{"formula": "wurtzite aluminum phosphide", "case": "(10-10) slab, 10.0 Å thick layer", "xc": "PET-MAD-S 1.6+D3(BJ) (machine-learned potential)", "specific surface energy [J m-2]": 1.0}